Relaxed structures from a DFT study of CH3OH adsorbed on Mo/Si-terminated tetragonal MoSi2(110)

They can include metastable forms and reference structures, such as a clean host or a free molecule. Learned potentials proposed many of the starting structures, and made any amorphous part.

A slab (CH4Mo28OSi56), relaxed in rev-vdW-DF2 with the first 42 atoms held:
90
Lattice="12.0174 0 0 -6.0044 10.4182 0 0 0 25" pbc="T T F"
Si 10.746 0.245 6
Mo 8.155 0.744 6
Si 5.564 1.243 6
Si 3.021 1.733 6
Mo 0.43 2.232 6
Si 9.857 2.732 6
Si 7.314 3.222 6
Mo 4.723 3.721 6
Si 2.132 4.22 6
Si -0.411 4.71 6
Mo -3.002 5.209 6
Si 6.424 5.708 6
Si 3.881 6.198 6
Mo 1.29 6.697 6
Si -1.301 7.197 6
Si -3.844 7.686 6
Mo 5.583 8.186 6
Si 2.992 8.685 6
Si 0.449 9.175 6
Mo -2.142 9.674 6
Si -4.733 10.173 6
Mo 0 0 8.274
Si 9.426 0.499 8.274
Si 6.884 0.989 8.274
Mo 4.293 1.488 8.274
Si 1.702 1.988 8.274
Si -0.841 2.477 8.274
Mo 8.585 2.977 8.274
Si 5.994 3.476 8.274
Si 3.451 3.966 8.274
Mo 0.86 4.465 8.274
Si -1.731 4.964 8.274
Si 7.744 5.454 8.274
Mo 5.153 5.953 8.274
Si 2.562 6.452 8.274
Si 0.019 6.942 8.274
Mo -2.572 7.441 8.274
Si 6.854 7.941 8.274
Si 4.312 8.431 8.274
Mo 1.721 8.93 8.274
Si -0.871 9.429 8.274
Si -3.413 9.919 8.274
Mo 8.155 0.743 10.514
Mo 0.43 2.233 10.516
Mo 4.723 3.723 10.515
Mo -2.999 5.221 10.529
Mo 1.291 6.698 10.517
Mo 5.581 8.185 10.516
Mo -2.144 9.662 10.531
Si 10.745 0.245 10.569
Si 5.564 1.245 10.567
Si 3.021 1.735 10.568
Si 9.857 2.73 10.566
Si 7.313 3.22 10.567
Si 2.132 4.22 10.569
Si -0.41 4.71 10.568
Si 6.422 5.707 10.567
Si 3.88 6.198 10.569
Si -1.3 7.196 10.578
Si -3.845 7.686 10.577
Si 2.994 8.685 10.569
Si 0.452 9.175 10.566
Si -4.736 10.173 10.566
Mo 0.003 0.002 12.721
Mo 4.294 1.49 12.718
Mo 8.584 2.972 12.715
Mo 0.858 4.465 12.721
Mo 5.15 5.949 12.72
Mo 1.723 8.934 12.719
Si 9.405 0.501 12.823
Si 6.908 0.989 12.827
Si 1.678 1.994 12.829
Si -0.82 2.474 12.827
Si 5.971 3.477 12.83
Si 3.473 3.962 12.824
Si -1.754 4.94 12.824
Si 7.761 5.433 12.819
Si 2.539 6.456 12.832
Si 0.063 6.942 12.817
Mo -2.576 7.437 12.779
Si 6.811 7.938 12.81
Si 4.334 8.428 12.835
Si -0.878 9.453 12.814
Si -3.396 9.95 12.813
O -2.447 7.56 15.095
H -2.203 8.493 15.254
H 8.313 6.121 15.823
H -4.426 7.763 15.792
C -3.511 7.185 15.999
H -3.182 7.341 17.036

A slab (CH4Mo28OSi56), relaxed in rev-vdW-DF2 with the first 42 atoms held:
90
Lattice="12.0174 0 0 -6.0044 10.4182 0 0 0 25" pbc="T T F"
Si 10.746 0.245 6
Mo 8.155 0.744 6
Si 5.564 1.243 6
Si 3.021 1.733 6
Mo 0.43 2.232 6
Si 9.857 2.732 6
Si 7.314 3.222 6
Mo 4.723 3.721 6
Si 2.132 4.22 6
Si -0.411 4.71 6
Mo -3.002 5.209 6
Si 6.424 5.708 6
Si 3.881 6.198 6
Mo 1.29 6.697 6
Si -1.301 7.197 6
Si -3.844 7.686 6
Mo 5.583 8.186 6
Si 2.992 8.685 6
Si 0.449 9.175 6
Mo -2.142 9.674 6
Si -4.733 10.173 6
Mo 0 0 8.274
Si 9.426 0.499 8.274
Si 6.884 0.989 8.274
Mo 4.293 1.488 8.274
Si 1.702 1.988 8.274
Si -0.841 2.477 8.274
Mo 8.585 2.977 8.274
Si 5.994 3.476 8.274
Si 3.451 3.966 8.274
Mo 0.86 4.465 8.274
Si -1.731 4.964 8.274
Si 7.744 5.454 8.274
Mo 5.153 5.953 8.274
Si 2.562 6.452 8.274
Si 0.019 6.942 8.274
Mo -2.572 7.441 8.274
Si 6.854 7.941 8.274
Si 4.312 8.431 8.274
Mo 1.721 8.93 8.274
Si -0.871 9.429 8.274
Si -3.413 9.919 8.274
Mo 8.156 0.745 10.517
Mo 0.428 2.232 10.517
Mo 4.721 3.709 10.529
Mo 9.014 5.207 10.515
Mo 1.291 6.697 10.515
Mo 5.584 8.188 10.514
Mo -2.139 9.687 10.531
Si 10.744 0.245 10.57
Si 5.565 1.245 10.577
Si 3.02 1.734 10.578
Si 9.857 2.732 10.571
Si 7.315 3.222 10.569
Si 2.13 4.221 10.567
Si -0.412 4.71 10.569
Si 6.425 5.71 10.566
Si 3.881 6.2 10.566
Si -1.301 7.195 10.568
Si -3.844 7.685 10.567
Si 2.993 8.684 10.568
Si 0.451 9.175 10.567
Si -4.736 10.174 10.566
Mo 8.585 2.979 12.722
Mo 0.861 4.468 12.72
Mo 5.154 5.958 12.714
Mo -2.573 7.439 12.718
Mo 1.721 8.928 12.719
Mo 6.013 10.414 12.721
Si 9.404 0.5 12.831
Si 6.927 0.984 12.817
Mo 4.291 1.495 12.778
Si 1.659 1.994 12.814
Si -0.818 2.477 12.835
Si 5.978 3.501 12.825
Si 3.476 3.987 12.815
Si -1.754 4.965 12.825
Si 7.767 5.455 12.827
Si 2.54 6.453 12.829
Si 0.043 6.941 12.829
Si 6.83 7.94 12.828
Si 4.332 8.431 12.822
Si -0.89 9.404 12.816
Si -3.405 9.891 12.816
O 4.364 1.342 15.096
H 4.113 0.414 15.272
H 2.564 2.183 15.804
H 4.024 3.226 15.815
C 3.648 2.214 16.002
H 3.86 1.919 17.039

A slab (CH4Mo28OSi56), relaxed in rev-vdW-DF2 with the first 42 atoms held:
90
Lattice="12.0174 0 0 -6.0044 10.4182 0 0 0 25" pbc="T T F"
Si 10.746 0.245 6
Mo 8.155 0.744 6
Si 5.564 1.243 6
Si 3.021 1.733 6
Mo 0.43 2.232 6
Si 9.857 2.732 6
Si 7.314 3.222 6
Mo 4.723 3.721 6
Si 2.132 4.22 6
Si -0.411 4.71 6
Mo -3.002 5.209 6
Si 6.424 5.708 6
Si 3.881 6.198 6
Mo 1.29 6.697 6
Si -1.301 7.197 6
Si -3.844 7.686 6
Mo 5.583 8.186 6
Si 2.992 8.685 6
Si 0.449 9.175 6
Mo -2.142 9.674 6
Si -4.733 10.173 6
Mo 0 0 8.274
Si 9.426 0.499 8.274
Si 6.884 0.989 8.274
Mo 4.293 1.488 8.274
Si 1.702 1.988 8.274
Si -0.841 2.477 8.274
Mo 8.585 2.977 8.274
Si 5.994 3.476 8.274
Si 3.451 3.966 8.274
Mo 0.86 4.465 8.274
Si -1.731 4.964 8.274
Si 7.744 5.454 8.274
Mo 5.153 5.953 8.274
Si 2.562 6.452 8.274
Si 0.019 6.942 8.274
Mo -2.572 7.441 8.274
Si 6.854 7.941 8.274
Si 4.312 8.431 8.274
Mo 1.721 8.93 8.274
Si -0.871 9.429 8.274
Si -3.413 9.919 8.274
Mo 8.158 0.756 10.529
Mo 0.431 2.233 10.517
Mo 4.721 3.72 10.517
Mo 9.013 5.197 10.531
Mo 1.29 6.696 10.514
Mo 5.583 8.186 10.515
Mo -2.141 9.676 10.515
Si 10.747 0.244 10.568
Si 5.562 1.242 10.567
Si 3.019 1.733 10.57
Si 9.857 2.73 10.578
Si 7.312 3.221 10.577
Si 2.134 4.22 10.569
Si -0.408 4.71 10.566
Si 6.422 5.708 10.566
Si 3.881 6.198 10.569
Si -1.3 7.198 10.567
Si -3.843 7.688 10.568
Si 2.992 8.683 10.566
Si 0.448 9.173 10.566
Si -4.733 10.173 10.569
Mo 12.016 0 12.721
Mo 4.29 1.484 12.72
Mo 0.862 4.469 12.719
Mo 5.155 5.955 12.721
Mo -2.571 7.443 12.718
Mo 1.72 8.925 12.715
Si 9.402 0.475 12.824
Si 6.9 0.967 12.816
Si 1.679 1.99 12.832
Si -0.797 2.476 12.817
Mo 8.581 2.971 12.779
Si 5.951 3.474 12.812
Si 3.474 3.963 12.834
Si -1.739 4.988 12.815
Si 7.762 5.484 12.814
Si 2.541 6.454 12.823
Si 0.043 6.942 12.828
Si 6.831 7.947 12.829
Si 4.333 8.427 12.827
Si -0.893 9.429 12.83
Si -3.392 9.915 12.824
O 8.711 3.089 15.094
H 8.886 4.035 15.265
H 7.59 1.541 15.823
H 6.728 3.114 15.809
C 7.691 2.617 16.005
H 8.015 2.795 17.04

A slab (CH4Mo28OSi56), relaxed in rev-vdW-DF2 with the first 42 atoms held:
90
Lattice="12.0174 0 0 -6.0044 10.4182 0 0 0 25" pbc="T T F"
Si 10.746 0.245 6
Mo 8.155 0.744 6
Si 5.564 1.243 6
Si 3.021 1.733 6
Mo 0.43 2.232 6
Si 9.857 2.732 6
Si 7.314 3.222 6
Mo 4.723 3.721 6
Si 2.132 4.22 6
Si -0.411 4.71 6
Mo -3.002 5.209 6
Si 6.424 5.708 6
Si 3.881 6.198 6
Mo 1.29 6.697 6
Si -1.301 7.197 6
Si -3.844 7.686 6
Mo 5.583 8.186 6
Si 2.992 8.685 6
Si 0.449 9.175 6
Mo -2.142 9.674 6
Si -4.733 10.173 6
Mo 0 0 8.274
Si 9.426 0.499 8.274
Si 6.884 0.989 8.274
Mo 4.293 1.488 8.274
Si 1.702 1.988 8.274
Si -0.841 2.477 8.274
Mo 8.585 2.977 8.274
Si 5.994 3.476 8.274
Si 3.451 3.966 8.274
Mo 0.86 4.465 8.274
Si -1.731 4.964 8.274
Si 7.744 5.454 8.274
Mo 5.153 5.953 8.274
Si 2.562 6.452 8.274
Si 0.019 6.942 8.274
Mo -2.572 7.441 8.274
Si 6.854 7.941 8.274
Si 4.312 8.431 8.274
Mo 1.721 8.93 8.274
Si -0.871 9.429 8.274
Si -3.413 9.919 8.274
Mo 8.155 0.743 10.514
Mo 0.43 2.233 10.516
Mo 4.723 3.723 10.515
Mo -2.999 5.221 10.529
Mo 1.291 6.698 10.517
Mo 5.581 8.185 10.517
Mo -2.144 9.662 10.531
Si 10.745 0.245 10.569
Si 5.564 1.245 10.567
Si 3.022 1.735 10.568
Si 9.857 2.73 10.566
Si 7.313 3.22 10.567
Si 2.132 4.22 10.569
Si -0.41 4.709 10.568
Si 6.422 5.707 10.567
Si 3.88 6.198 10.57
Si -1.3 7.195 10.578
Si -3.845 7.686 10.577
Si 2.994 8.685 10.569
Si 0.452 9.175 10.566
Si -4.736 10.173 10.566
Mo 0.003 0.002 12.721
Mo 4.294 1.49 12.718
Mo 8.585 2.972 12.715
Mo 0.858 4.465 12.721
Mo 5.15 5.949 12.72
Mo 1.723 8.934 12.719
Si 9.405 0.501 12.823
Si 6.908 0.989 12.828
Si 1.678 1.994 12.829
Si -0.82 2.474 12.827
Si 5.971 3.476 12.83
Si 3.473 3.961 12.824
Si -1.755 4.94 12.824
Si 7.761 5.432 12.818
Si 2.539 6.455 12.832
Si 0.064 6.941 12.817
Mo -2.576 7.436 12.779
Si 6.811 7.939 12.811
Si 4.334 8.428 12.835
Si -0.879 9.453 12.815
Si -3.395 9.949 12.814
O -2.446 7.555 15.094
H -2.235 8.495 15.261
H 8.381 6.059 15.821
H 7.589 7.669 15.8
C -3.489 7.13 16.001
H -3.163 7.295 17.037
